DFT results

We ran r2SCAN on HSE06 geometries on a Ru_Al center in sapphire (Al2O3) (charge +1, spin 1, about C1 symmetry, nucleus: Ru with 6 O at 1.93 to 1.99 Å, part of the defect and with the most spin) (remark: not checked against measurements) and found that its e²Qq/h for ¹⁰¹Ru is 233 MHz.